First-principles data

formula; space group; case; method; VBM depth below vacuum [eV]
HgMgSe2; I-42d; (110) facet, 10.6 Å thick film; TASK; 6.08
AcCsS2; R-3m; (11-20) facet, 4.4 Å thick film; r2SCAN meta-GGA; 4.55